| compound | space group | case | method | result | experimental value |
|---|---|---|---|---|---|
| 2H-SiC | P63mc, #186 | - | DFT (r2SCAN) | elastic constant C44 165.8 GPa; Voigt-Reuss-Hill Poisson ratio ν_VRH 0.157; estimated Vickers hardness (empirical correlation) 30.57 GPa; polycrystalline longitudinal elastic wave velocity vl 12.43 km/s; polycrystalline transverse sound velocity 7.925 km/s; elastic-constant Debye temperature TD 1191 K | SiC (3C, F-43m): Debye temperature = 1200 K; SiC (phase not stated): Poisson's ratio = 0.19 (298 K), Knoop hardness = 2500 kgf/mm² (CVD), longitudinal speed of sound = 11.4 km/s (ceramic, sintered, high density plate, ultrasound), transverse speed of sound = 7.52 km/s (ceramic, 293 K, sintered) |
| hexagonal CdTe | - | - | DFT (PBEsol) | elastic constant C44 11.79 GPa; Voigt-Reuss-Hill Poisson ratio ν_VRH 0.352; polycrystalline longitudinal elastic wave velocity vl 3.218 km/s; polycrystalline transverse sound velocity 1.539 km/s; elastic-constant Debye temperature TD 158.7 K | CdTe (cubic, F-43m): Debye temperature = 160 K; CdTe (zincblende, F-43m): Poisson's ratio = 0.41, longitudinal speed of sound = 3.4 km/s (300 K), transverse speed of sound = 1.7 km/s (300 K) |
| HfCrC2 | I41/amd, #141 | - | DFT (PBEsol) | elastic constant C44 101.1 GPa; maximum zone-centre vibrational frequency of the computational cell 687.1 cm⁻¹; Voigt-Reuss-Hill Poisson ratio ν_VRH 0.260; polycrystalline longitudinal elastic wave velocity vl 6.386 km/s; polycrystalline transverse sound velocity 3.635 km/s; elastic-constant Debye temperature TD 551.3 K | - |
| NiPtFe4 | P6/mmm, #191 | - | PET-OMat-S (machine-learned potential) | elastic constant C44 48.10 GPa; maximum zone-centre vibrational frequency of the computational cell 310.1 cm⁻¹; Voigt-Reuss-Hill Poisson ratio ν_VRH 0.377; polycrystalline longitudinal elastic wave velocity vl 6.213 km/s; polycrystalline transverse sound velocity 2.763 km/s; elastic-constant Debye temperature TD 413.8 K | - |
| Cu2Ti | P6/mmm, #191 | - | EAM (force field) | elastic constant C44 24.55 GPa; maximum zone-centre vibrational frequency of the computational cell 237.9 cm⁻¹; Voigt-Reuss-Hill Poisson ratio ν_VRH 0.316; polycrystalline longitudinal elastic wave velocity vl 4.830 km/s; polycrystalline transverse sound velocity 2.504 km/s; elastic-constant Debye temperature TD 346.0 K | - |
| Al2BeTe4 | I-4, #82 | - | PET-OMat-S+D3(BJ) (machine-learned potential) | elastic constant C44 34.30 GPa; Voigt-Reuss-Hill Poisson ratio ν_VRH 0.232; polycrystalline longitudinal elastic wave velocity vl 3.915 km/s; polycrystalline transverse sound velocity 2.312 km/s; elastic-constant Debye temperature TD 251.4 K | - |
| RhMn3Zr4 | P4/mmm, #123 | - | PET-OMat-S (machine-learned potential) | elastic constant C44 35.16 GPa; maximum zone-centre vibrational frequency of the computational cell 254.5 cm⁻¹; Voigt-Reuss-Hill Poisson ratio ν_VRH 0.345; polycrystalline longitudinal elastic wave velocity vl 5.117 km/s; polycrystalline transverse sound velocity 2.491 km/s; elastic-constant Debye temperature TD 326.6 K | - |
| CaAsH | R3m, #160 | - | MACE-MPA-0 (machine-learned potential) | elastic constant C44 26.70 GPa; maximum zone-centre vibrational frequency of the computational cell 1972 cm⁻¹; Voigt-Reuss-Hill Poisson ratio ν_VRH 0.327; polycrystalline longitudinal elastic wave velocity vl 4.287 km/s; polycrystalline transverse sound velocity 2.175 km/s; elastic-constant Debye temperature TD 268.7 K | - |
| ZnPd2Ag2Sr2Ge3 | P-4m2, #115 | 1 + 1 superlattice | PET-OMAD-S (machine-learned potential) | elastic constant C44 34.38 GPa; maximum zone-centre vibrational frequency of the computational cell 212.9 cm⁻¹; Voigt-Reuss-Hill Poisson ratio ν_VRH 0.347; polycrystalline longitudinal elastic wave velocity vl 3.992 km/s; polycrystalline transverse sound velocity 1.934 km/s; elastic-constant Debye temperature TD 238.3 K | - |
| FrKAgAuTe2 | P-3m1 | 2 + 2 superlattice | DFT (PBEsol) | elastic constant C44 11.62 GPa; Voigt-Reuss-Hill Poisson ratio ν_VRH 0.271; polycrystalline longitudinal elastic wave velocity vl 2.737 km/s; polycrystalline transverse sound velocity 1.535 km/s; elastic-constant Debye temperature TD 157.5 K | - |
| GaCo3Sc4 | P4/mmm, #123 | - | MACE-MPA-0 (machine-learned potential) | elastic constant C44 49.82 GPa; Voigt-Reuss-Hill Poisson ratio ν_VRH 0.297; polycrystalline longitudinal elastic wave velocity vl 5.494 km/s; polycrystalline transverse sound velocity 2.954 km/s; elastic-constant Debye temperature TD 387.9 K | - |
| CoFeBaP2 | I-4m2, #119 | - | MACE-MPA-0 (machine-learned potential) | elastic constant C44 49.96 GPa; Voigt-Reuss-Hill Poisson ratio ν_VRH 0.280; polycrystalline longitudinal elastic wave velocity vl 5.277 km/s; polycrystalline transverse sound velocity 2.920 km/s; elastic-constant Debye temperature TD 369.0 K | - |
| SrCsSb | P4/nmm, #129 | - | PET-OMAD-S (machine-learned potential) | elastic constant C44 3.75 GPa; Voigt-Reuss-Hill Poisson ratio ν_VRH 0.316; polycrystalline longitudinal elastic wave velocity vl 2.454 km/s; polycrystalline transverse sound velocity 1.272 km/s; elastic-constant Debye temperature TD 118.2 K | - |
| TaNb3Co2Ni2 | I4mm | 1 + 1 superlattice | SevenNet-l3i5 (machine-learned potential) | elastic constant C44 64.24 GPa; maximum zone-centre vibrational frequency of the computational cell 267.1 cm⁻¹; Voigt-Reuss-Hill Poisson ratio ν_VRH 0.403; polycrystalline longitudinal elastic wave velocity vl 5.638 km/s; polycrystalline transverse sound velocity 2.271 km/s; elastic-constant Debye temperature TD 316.1 K | - |
| Zr2Si | P4/nmm | - | PET-MAD-S 1.6 (machine-learned potential) | elastic constant C44 62.28 GPa; Voigt-Reuss-Hill Poisson ratio ν_VRH 0.309; polycrystalline longitudinal elastic wave velocity vl 5.438 km/s; polycrystalline transverse sound velocity 2.858 km/s; elastic-constant Debye temperature TD 351.6 K | - |
| CuAu-type InCuS2 | - | - | PBEsol+D3(BJ) | elastic constant C44 34.11 GPa; Voigt-Reuss-Hill Poisson ratio ν_VRH 0.362; polycrystalline longitudinal elastic wave velocity vl 4.836 km/s; polycrystalline transverse sound velocity 2.252 km/s; elastic-constant Debye temperature TD 277.3 K | InCuS2 (I-42d): Debye temperature = 264 K (bulk) |
| PbSnCa2AsP | P4mm, #99 | 1 + 1 superlattice | PET-OMAD-S (machine-learned potential) | elastic constant C44 18.19 GPa; Voigt-Reuss-Hill Poisson ratio ν_VRH 0.269; polycrystalline longitudinal elastic wave velocity vl 3.681 km/s; polycrystalline transverse sound velocity 2.069 km/s; elastic-constant Debye temperature TD 229.8 K | - |
| Ni4FeMnSi2 | P4/mmm, #123 | - | MACE-MPA-0 (machine-learned potential) | elastic constant C44 94.63 GPa; maximum zone-centre vibrational frequency of the computational cell 317.8 cm⁻¹; Voigt-Reuss-Hill Poisson ratio ν_VRH 0.332; polycrystalline longitudinal elastic wave velocity vl 6.086 km/s; polycrystalline transverse sound velocity 3.049 km/s; elastic-constant Debye temperature TD 455.1 K | - |
| Fe4Al3Si | P4/mmm | - | MACE-MPA-0 (machine-learned potential) | elastic constant C44 147.2 GPa; Voigt-Reuss-Hill Poisson ratio ν_VRH 0.240; polycrystalline longitudinal elastic wave velocity vl 7.201 km/s; polycrystalline transverse sound velocity 4.211 km/s; elastic-constant Debye temperature TD 620.2 K | - |
| FeWTa2 | P4/mmm, #123 | - | EAM (force field) | elastic constant C44 93.12 GPa; maximum zone-centre vibrational frequency of the computational cell 213.9 cm⁻¹; Voigt-Reuss-Hill Poisson ratio ν_VRH 0.318; polycrystalline longitudinal elastic wave velocity vl 4.202 km/s; polycrystalline transverse sound velocity 2.172 km/s; elastic-constant Debye temperature TD 291.0 K | - |
| Hf4Fe3Ir | P4/mmm | - | DFT (PBEsol) | elastic constant C44 67.50 GPa; maximum zone-centre vibrational frequency of the computational cell 225.4 cm⁻¹; Voigt-Reuss-Hill Poisson ratio ν_VRH 0.352; polycrystalline longitudinal elastic wave velocity vl 4.373 km/s; polycrystalline transverse sound velocity 2.087 km/s; elastic-constant Debye temperature TD 280.4 K | - |
| NbSeSH | R3m | 2 + 2 superlattice | HSE06+D3(BJ) | elastic constant C44 24.83 GPa; Voigt-Reuss-Hill Poisson ratio ν_VRH 0.216 | - |
| BiYO3 | P-3m1, #164 | 2 + 2 superlattice | SevenNet-0 (machine-learned potential) | elastic constant C44 44.78 GPa; Voigt-Reuss-Hill Poisson ratio ν_VRH 0.384; polycrystalline longitudinal elastic wave velocity vl 4.678 km/s; polycrystalline transverse sound velocity 2.032 km/s; elastic-constant Debye temperature TD 278.3 K | - |
| PbLiNaGeBr6 | R3, #146 | - | PET-OMat-S (machine-learned potential) | elastic constant C44 4.68 GPa; maximum zone-centre vibrational frequency of the computational cell 227.8 cm⁻¹; Voigt-Reuss-Hill Poisson ratio ν_VRH 0.221; polycrystalline longitudinal elastic wave velocity vl 1.709 km/s; polycrystalline transverse sound velocity 1.024 km/s; elastic-constant Debye temperature TD 105.6 K | - |